DFT results

Calculations on YCo2B2 (No. 139) with r²SCAN+rVV10 yield a magnetic moment of 0.0 μB per atom.
Calculations on Cs3LuAs2 (No. 71) with r²SCAN+rVV10 yield a magnetic moment of 0.0 μB per atom.
With r²SCAN, we obtain for PaAs (Fm-3m) a magnetic moment of 0.0 μB per atom.
Calculations on Ti2InN (No. 194) with r²SCAN+rVV10 yield a magnetic moment of 0.0 μB per atom.
With r²SCAN, we obtain for SrNiSi2 (No. 63) a magnetic moment of 0.0 μB per atom.
With r²SCAN, we obtain for K2NiP (No. 63) a magnetic moment of 0.1 μB per atom.
With r²SCAN, we obtain for calcite-type aluminum orthoborate (No. 167) a magnetic moment of 0.0 μB per atom.
With r²SCAN, we obtain for hcp Al (P63/mmc) a magnetic moment of 0.0 μB per atom.